Computed values

formula & symmetry & case & method & remark & result \\
\hline
cubic titanium nitride TiN & Fm-3m & [100] compression with full transverse and shear relaxation & DFT (r2SCAN) & - & volume change (at 12% compressive strain) -7.0 % \\
reaction MoH2(Cp)* → MoH(Cp)* + H* on Si-terminated Mo3Si(110) & - & - & rev-vdW-DF2 & - & Mo-H distance in the transition state (breaking bond) 2.50 Å; magnitude of the transition state's imaginary frequency (rigid slab) 186 cm-1; net Bader charge on the adsorbate in the transition state -0.09 e; zero-point correction to the forward barrier -0.03 eV \\
amorphous ternary oxide containing indium and zinc in a mole ratio of 1 to 2 & - & Zn atom (neighbours O at 2.00, 2.05, 2.10, 2.19 and 2.24 Å; nearest metal Zn at 2.93 Å), quenched sample no. 2, free of defects & r²SCAN ΔSCF & not checked against measurements; a learned potential made the glass & core-level Zn 2p binding-energy shift (relative to its element's mean in the defect-free film) -0.12 eV \\
α-cristobalite SiO2(101) with 4.9 single silanols per nm² & - & reaction Ge-O-H* + Hf(NMe2)4 → Ge-O-Hf(NMe2)3* + HNMe2 (next cycle's ligand exchange; following O-H* + GeCl4 → O-GeCl3* + HCl and then O-GeCl3* + H2O → O-GeCl2(OH)* + HCl and then O-GeCl2(OH)* + H2O → O-GeCl(OH)2* + HCl and then O-GeCl(OH)2* + H2O → O-Ge(OH)3* + HCl; the grafted Ge is bonded to one O of the surface), 1.63 nm² cell & r²SCAN+rVV10 & - & H-N distance at the transition state (a bond that the reaction forms) 1.30 Å; Hf-O distance at the transition state (a bond that the reaction forms) 2.27 Å; O-H distance at the transition state (a bond that the reaction breaks) 1.21 Å; Hf-N distance at the transition state (a bond that the reaction breaks) 2.19 Å; lower bound on the transition state's imaginary frequency 648 cm-1 \\